KCsSb2O4 (C2, monoclinic) was studied in B3PW91, where its energy of mixing from CsSbO2 and KSbO2 in the C2/c structure equals 9.638 meV/atom.